compound & symmetry & functional & formation energy referenced to the R3m phases of KInSbH and RbInSbH [meV atom⁻¹] \\
\hline
In4K3RbSb4H4 & R3m, No. 160 & DFT (PBEsol) & 0.217 \\